Computed values

Formula; Symmetry; System; measured; Functional; Result
Ti8CN3; C222; at 12 GPa; -; GGA-PBEsol; "unit-cell edge length a 5.751 Å; unit cell dimension b 8.563 Å; c-axis length 5.752 Å; ρ_calc 5.123 g/cc; avg. NN distance rNN 2.017 Å; minimum first-shell coordination distance d_min of C 2.031 Å"
trigonal LiSnVF6; P312, no. 149; -; -; PBE+U; "unit-cell edge length a 5.316 Å; c-axis length 5.212 Å"
γ-germanium telluride; -; -; GeTe (R3m): density 6.19 g/cm³ (298 K); rev-vdW-DF2; "unit-cell edge length a 12.01 Å; unit cell dimension b 4.226 Å; c-axis length 4.271 Å; ρ_calc 6.137 g/cc; avg. NN distance rNN 2.898 Å; minimum first-shell coordination distance d_min of Ge 2.898 Å"
monoclinic Gd2NiCu4B4; C2/m, no. 12; -; -; PBE+U; "unit-cell edge length a 9.774 Å; unit cell dimension b 5.265 Å; c-axis length 6.454 Å; β angle of the conventional unit cell 121.2 °"
monoclinic Y2HfGeO7; Cm, no. 8; +1.6% uniaxial strain along [010]; -; GGA-PBEsol; "unit-cell edge length a 6.831 Å; unit cell dimension b 9.407 Å; c-axis length 5.247 Å; ρ_calc 5.443 g/cc; avg. NN distance rNN 1.908 Å; minimum first-shell coordination distance d_min of Ge 1.747 Å"
TiMoN2; P-3m1; at 10 GPa; -; GGA-PBEsol; "unit-cell edge length a 2.803 Å; c-axis length 5.492 Å; ρ_calc 7.635 g/cc; avg. NN distance rNN 2.108 Å; minimum first-shell coordination distance d_min of N 2.093 Å; maximum distance from N to its first-shell neighbors 2.152 Å"
orthorhombic PbSi3C2Ge2; Cmm2, no. 35; at 5 GPa; -; r²SCAN; "unit-cell edge length a 6.256 Å; unit cell dimension b 7.803 Å; c-axis length 5.284 Å; ρ_calc 5.932 g/cc; avg. NN distance rNN 2.079 Å; avg. NN distance at the Pb site (4 neighbors) 2.554 Å"
monoclinic Ni4Cd3Si3; Pm, no. 6; +2.4% biaxial strain in the (100) plane; -; GGA-PBEsol; "unit-cell edge length a 5.346 Å; unit cell dimension b 3.979 Å; c-axis length 6.981 Å; ρ_calc 7.339 g/cc; avg. NN distance rNN 2.410 Å; minimum first-shell coordination distance d_min of Cd 2.580 Å"